Computed values

FeInF6 (No. 163) was studied in r²SCAN+U (remark: without LO-TO splitting), where its top optical phonon equals 623 cm⁻¹.
Within DFT-r2SCAN, Na2HPO4·H2O (No. 2) (remark: without LO-TO splitting) is found to have a top optical phonon of 3480 cm⁻¹.